Simulation summary

Ti segregated at the Σ5 (310)[001] symmetric tilt grain boundary in fcc Ir, on an Ir site at a distance of 0.6 Å from the grain boundary plane, 1 solute atom per 0.94 nm² of boundary by r2SCAN (remark: this method missed its lab check) -> segregation energy from a substitutional site in bulk Ir (negative if bound) 0.68 eV